Computed values

| compound | system | method | remark | energy of the initial state relative to the neutral dangling bond alone and H2O in the gas [eV] |
|---|---|---|---|---|
| Si dangling bond back-bonded to three O atoms near the SiO2/Si(110) interface | 4.3 Å into the amorphous SiO2 from interface 2, total charge 0, reaction: Si• + H2O → Si-OH + H | HSE06 hybrid DFT | one path at one site in one model; an end point may not be fully relaxed; the path dips below its start; not checked against measurements | 0.10 |
| a Si dangling bond (backed by two Si and one O) near the interface of HfSiO4 on Si(001) | 0.7 Å into the Si from interface 1, the upper (001) face of Si against HfSiO4, total charge 0, reaction: Si• + H2O → Si-OH + H | r2SCAN meta-GGA | one path at one site in one model; the start was held apart, and is no minimum; the released atom ends up bonded, not free; the path dips below its start; not checked against measurements | 0.00 |